| formula | symmetry | system | method | result |
|---|---|---|---|---|
| Pt5AgSi | P4/mmm | - | SG4 | second-order elastic constant C33 312.4 GPa; second-order elastic constant C44 74.81 GPa; ν_VRH 0.361; speed of sound (longitudinal, polycrystalline) 4.393 km s⁻¹; polycrystalline shear wave velocity 2.051 km s⁻¹; elastic Debye temperature θ_D 276.9 K |
| RbMg4Sb3 | P4/mmm | under uniaxial strain of -0.5% in the [001] direction | HSE06 hybrid DFT | calculated minimum vertical band gap 1.577 eV; harmonic average of the effective mass of holes over crystal directions 0.534 mₑ; total energy per atom referenced to zero strain 0.075 meV per atom; uniaxial stress σ (positive in tension) -0.155 GPa |